| crystal | case | functional | remark | result |
|---|---|---|---|---|
| zinc-blende SiGe | defect pair of silicon-site gallium and silicon-site gallium, an ordered alloy, charge -1, spin 1/2, about C2v symmetry, nucleus: Si with 4 Ge at 2.39 to 2.41 Å, 6.1 Å from the atom with the most spin, mean of 4 alike | DD-PBE0 on HSE06 geometries | the cell is far too small for this state | Voronoi spin population of the atom 0.009 electrons |
| amorphous indium gallium zinc oxide with an atomic ratio of In:Ga:Zn = 1:2:1 | 12 O atoms (those within 4 Å of the defect) at an O vacancy (charge +2; the missing O was bonded to 1 In, 1 Ga and 1 Zn; nearest metals Ga at 1.9 Å, Zn at 2.1 Å, In at 3.0 Å, In at 3.1 Å and In at 3.4 Å) | r²SCAN | not checked against measurements; a learned potential made the glass; the structure isn't a minimum in HSE06; includes a lasting rearrangement of the glass; without the cell's charged background, about 0.2 eV higher per unit of positive charge | mean O 1s binding energy shift in the initial-state approximation, relative to the same atoms without the defect 0.33 eV |